DFT results

r²SCAN+rVV10 run on Sc4AsTe4 in C2/m, (31-2) surface, ending in Sc over Sc2AsTe4 finished: shift of the outer Sc atoms toward the vacuum, relative to the slab midplane = -0.28 angstrom
r2SCAN run on BaAg6F12 in R-3m, (01-12) facet, top layer 2 F (out of AgF2), then Ag (out of AgF2) and 2 F finished: shift of the outer F atoms toward the vacuum, relative to the slab midplane = -0.28 angstrom